DFT results

monoclinic In2GaP2As (#8)
functional: r²SCAN
mean distance from In to its 4 nearest neighbours: 2.570 Å

Al5InP3As3 (Pm)
functional: PBEsol
mean distance from In to its 4 nearest neighbours: 2.533 Å
mean distance from Al to its 4 nearest neighbours: 2.424 Å

monoclinic ordered AgAl0.75In0.25Te2 (#5)
functional: r²SCAN
mean distance from In to its 4 nearest neighbours: 2.801 Å
mean distance from Al to its 4 nearest neighbours: 2.640 Å

monoclinic ordered ZnIn0.5Ga1.5Te4 (#5)
functional: PBEsol
mean distance from In to its 4 nearest neighbours: 2.793 Å
mean distance from Ga to its 4 nearest neighbours: 2.642 Å